| Formula | Functional | d_min(adatom–V) at the saddle point of the lowest-energy hopping path [Å] | Adatom height at the transition state of the easiest hop, relative to the clean surface's outermost atom [Å] | Bader charge at the saddle point for the most favorable hop [e] | Hirshfeld spin moment (absolute value) of the diffusing adatom at the top of the lowest hopping barrier [μ_B] |
|---|---|---|---|---|---|
| Pt adatom on V(110) | GGA-PBEsol | 2.35 | 1.82 | -0.94 | 0.00 |